When an O atom (bonded to C, and to Hf of the surface; O-C 1.27 Å, O-surface Hf 2.20 Å) of intact adsorbed dicobalt hexacarbonyl tert-butylacetylene on clean monoclinic HfO2(-111) surface (coverage 0.76 × 10¹⁴ cm⁻²) is calculated with r²SCAN on r²SCAN+rVV10 geometries (remark: at best metastable, as a reacted form is lower), the Bader charge on O in the ground state is -1.23 e, the QTAIM charge of O in the presence of the core hole, including the hole's charge is -0.74 e and the screening electrons gained by the adsorbate with the core hole (Bader count, which overstates charge transfer) is 0.24.

We ran r²SCAN on r²SCAN+rVV10 geometries on an O atom (in a molecule with no bond to the surface; bonded to C and Hf; one of 4 alike) of intact adsorbed Hf(OtBu)4 on hydroxylated α-Al2O3(0001), with 15.3 bridging OH per nm² (coverage 0.73 per nm²) and found that its Bader charge on O in the ground state is -1.25 e, its QTAIM charge of O in the presence of the core hole, including the hole's charge is -0.71 e, its screening electrons gained by the adsorbate with the core hole (Bader count, which overstates charge transfer) is 0.05 and its spread of the O 1s initial-state shifts across like atoms (highest minus lowest) is 0.17 eV.